Formula  Symmetry  Case  Functional  Remark  net spin magnetisation per cell [μB]  Highest spin moment of any atom [μB]
2H-WSe2  P63/mmc  Bi substituting for W, 1 in 8  PBE0  doubtful  0.500  0.157
GeO8Si3  P2/m  neutral vacant Si site (site 2 of 2), supercell of 48 atoms  DFT (LDA)  doubtful: the moment doesn't fit the electron count, so bands are partly filled on this k-mesh  2.533  0.300
shandite (Ni3Pb2S2)  -  Sn substituting for Pb (site 2 of 2), 1-in-8 doping, with -1.5% equibiaxial strain parallel to (0001)  DFT-PBE  doubtful: the moment doesn't fit the electron count, so bands are partly filled on this k-mesh  0.701  0.053
ScAlN2  P3m1  S substituting for N (next to 3 Al and 1 Sc), 1 in 18  DFT-PBE  doubtful  0.007  0.001
zinc indium sulfide (ZnIn2S4)  Fd-3m  Mg substituting for In, 25% Mg doping  DFT (LDA)  doubtful: the moment doesn't fit the electron count, so bands are partly filled on this k-mesh  0.581  0.044
AlGaNP  P3m1  neutral P interstitial, +0.8% biaxial strain in the (0001) plane, 32-atom supercell  DFT-r2SCAN  -  1  0.102
SSeSn  P6_3mc  As substituting for Se, ε_biaxial = +1.6%, strain plane (0001) in the ordered-cell basis, doping level 1/8  PBE+D3(BJ)  doubtful  0.087  0.026
R-phase bismuth ferrite  -  neutral vacant Bi site, supercell of 30 atoms  WC  -  1  3.692